Calculated properties

According to HSE06, the (11-20) surface of NiGeO3 (R-3) (9.9 Å film) has a mean NN distance of 1.858 Å, a film thickness t from the outermost nuclear positions of 9.470 Å and a shortest nearest-neighbor distance of 1.722 Å.